gas-phase protolysis TaHCp2Cl2 + HCl → TaCp2Cl3 + H2 | PW6B95-D3(BJ)//ωB97X-D3(BJ) (remark: the same calculation in ωB97M-V missed its lab check on activation energies) | enthalpy of activation at 298 K (singlet pathway, from separated reactants): 73.7 kJ mol⁻¹
inward diffusion of O at the N-terminated ε-TaN(10-11) surface, 1.2 O atoms/nm², from its most stable site up to 2.15 Å deep to that 2.15 to 4.3 Å deep | BEEF-vdW on rescaled rev-vdW-DF2 geometries (remark: not checked against measurements; metastable, as a structure with a displaced host atom lies lower; a lower minimum on the outer side makes the barrier from there higher; the saddle leads to a state with a displaced host atom; not the effective barrier, as the route passes a lower minimum that would trap the atom) | ETS − EIS without zero-point energy: 1.04 eV
amorphous In-Ga-Zn oxide (In:Ga:Zn = 1:3:6), O atom (bonded to 1 Ga and 3 Zn; 3.55 Å from the defect) at an O vacancy (charge +2; the missing O was bonded to 2 Ga and 2 Zn; nearest metals Zn at 2.1 Å, Ga at 2.5 Å, Zn at 2.5 Å, Ga at 3.3 Å and Ga at 3.3 Å) | r2SCAN meta-GGA (remark: not checked against measurements; a learned potential made the glass; includes a lasting rearrangement of the glass; without the cell's charged background, about 0.2 eV higher per unit of positive charge; with the core hole its sign may differ) | initial-state oxygen 1s core-electron binding energy minus its mean value in the film without defects: -0.30 eV | initial-state chemical shift of the O 1s XPS binding energy from the same atom's defect-free value: -0.41 eV
amorphous-phase Ga₂O₃, 12 O atoms (those within 4 Å of the defect) at interstitial H (charge -1; as H on metal; nearest metals Ga at 1.6 Å, Ga at 1.8 Å, Ga at 2.8 Å, Ga at 2.8 Å and Ga at 3.0 Å) | r2SCAN meta-GGA (remark: not checked against measurements; a learned potential made the glass; usually not the lowest form at this charge; includes a lasting rearrangement of the glass; without the cell's charged background, about 0.2 eV higher per unit of positive charge) | mean initial-state O 1s core-level shift (CLS) in binding energy vs. the same atoms without the defect: 0.02 eV